Calculated properties

With r²SCAN on HSE06 geometries, we obtain for Ir replacing Zn in ZnO (charge +1, spin 1, about Cs symmetry, nucleus: Zn with 4 O at 1.96 to 1.99 Å, 3.19 Å from the atom with the most spin, mean of 2 alike) (remark: the isotropic part lacks core polarization) an isotropic hyperfine coupling constant of ⁶⁷Zn of -2.74 MHz and a ⁶⁷Zn anisotropic hyperfine constant b (A∥ = a + 2b) of -0.43 MHz.